According to one-shot HSE06 on r2SCAN+rVV10 orbitals and geometries, a free-standing (100) film of 6 cation layers cut from polar orthorhombic (Pca21) ZrO2 (polar axis c, 1×2 cell, bare, doped with 2 Lu for Zr and 1 O vacancy per 51 Å² cell, dopants in the second cation layer) (remark: the same calculation in r2SCAN+rVV10 missed its lab check; the doped film is only metastable; the doped film is only metastable with the dopants in the middle; includes a rearrangement of a face with the dopants in the middle) has a segregation energy from the film's middle (negative if favorable) of -0.078 eV per Lu.